C<sub>7</sub>H<sub>8</sub>S (P2<sub>1</sub>, monoclinic), +3.6% (010) biaxial strain, out-of-plane dimension fixed; r2SCAN+D3(BJ); average distance from each atom to its closest neighbor 1.138 Å; minimum distance from H to its nearest neighbors 1.083 Å; largest H–ligand distance in the first coordination shell 1.348 Å
AuGe<sub>4</sub> (Ccce, orthorhombic), +2.4% (010) biaxial strain, out-of-plane dimension fixed; r2SCAN meta-GGA; average distance from each atom to its closest neighbor 2.666 Å; minimum distance from Ge to its nearest neighbors 2.654 Å; largest Ge–ligand distance in the first coordination shell 2.760 Å
Cs2PbF2Br4 (I4/mmm), on the lattice of Cs2PbF2Cl4; HSE06 hybrid DFT; average distance from each atom to its closest neighbor 2.698 Å; average first-shell bond length around the Br site 2.647 Å
MgCd<sub>3</sub>S<sub>3</sub>Te (P3m1, trigonal), constrained to the MgZn<sub>3</sub>S<sub>3</sub>Te lattice; r2SCAN meta-GGA; average distance from each atom to its closest neighbor 2.415 Å; mean distance between the cadmium site and the 4 closest atoms 2.484 Å
ScN (P4<sub>2</sub>/mnm, tetragonal), constrained to the GaN lattice; r2SCAN meta-GGA; average distance from each atom to its closest neighbor 1.924 Å; mean distance between the scandium site and the 4 closest atoms 1.951 Å
LaBr<sub>3</sub> (Cmcm, orthorhombic), constrained to the NdBr<sub>3</sub> lattice; rev-vdW-DF2; average distance from each atom to its closest neighbor 2.999 Å; mean distance between the lanthanum site and the 8 closest atoms 3.041 Å
ordered Ti<sub>0.5</sub>Zr<sub>0.5</sub>O<sub>2</sub> (C2/m, monoclinic), +3% axial strain along [001] at fixed cross-section; r2SCAN meta-GGA; average distance from each atom to its closest neighbor 1.925 Å; minimum distance from Ti to its nearest neighbors 1.842 Å; largest Ti–ligand distance in the first coordination shell 2.265 Å
CrTiN<sub>2</sub> (Pm, monoclinic), constrained to the CrWN<sub>2</sub> lattice; GGA-PBEsol; average distance from each atom to its closest neighbor 2.078 Å; mean distance between the titanium site and the 6 closest atoms 2.153 Å
ScOs<sub>2</sub> (Fd-3m, cubic), constrained to the NpOs<sub>2</sub> lattice; GGA-PBEsol; average distance from each atom to its closest neighbor 2.782 Å; mean distance between the scandium site and the 16 closest atoms 3.119 Å
BaSrZrTiO<sub>6</sub> (F-43m, cubic), +4.5% axial strain along [001] at fixed cross-section; r2SCAN meta-GGA; average distance from each atom to its closest neighbor 2.185 Å; minimum distance from Sr to its nearest neighbors 2.875 Å; largest Sr–ligand distance in the first coordination shell 2.940 Å
CsNa2P (R3m), on the lattice of CsNa2As; HSE06 hybrid DFT; average distance from each atom to its closest neighbor 3.095 Å; mean distance between the phosphorus site and the 6 closest atoms 2.984 Å
Pb5SnS5Te (P3m1), -1.5% biaxial strain in the (0001) plane, other dimensions held; r2SCAN+rVV10; average distance from each atom to its closest neighbor 2.865 Å; minimum distance from Sn to its nearest neighbors 3.003 Å; largest Sn–ligand distance in the first coordination shell 3.115 Å
Cd7ZnSeTe7 (R3m), +2% biaxial strain in the (0001) plane, other dimensions held; r2SCAN meta-GGA; average distance from each atom to its closest neighbor 2.803 Å; minimum distance from Zn to its nearest neighbors 2.670 Å; largest Zn–ligand distance in the first coordination shell 2.790 Å
In<sub>2</sub>SnGeGa<sub>2</sub>Se<sub>6</sub> (Amm2, orthorhombic), +2.25% (001) biaxial strain, out-of-plane dimension fixed; r2SCAN meta-GGA; average distance from each atom to its closest neighbor 2.780 Å; minimum distance from In to its nearest neighbors 2.852 Å; largest In–ligand distance in the first coordination shell 3.202 Å
Cs<sub>2</sub>CuAuCl<sub>2</sub>Br<sub>4</sub> (I4/mmm, tetragonal), -3% axial strain along [100] at fixed cross-section; HSE06 hybrid DFT; average distance from each atom to its closest neighbor 2.635 Å; minimum distance from Br to its nearest neighbors 2.456 Å; largest Br–ligand distance in the first coordination shell 2.935 Å
C<sub>6</sub>H<sub>7</sub>N<sub>3</sub>O<sub>3</sub> (P2<sub>1</sub>/c, monoclinic), +1.6% (001) biaxial strain, out-of-plane dimension fixed; r2SCAN+D3(BJ); average distance from each atom to its closest neighbor 1.130 Å; minimum distance from N to its nearest neighbors 1.027 Å; largest N–ligand distance in the first coordination shell 1.036 Å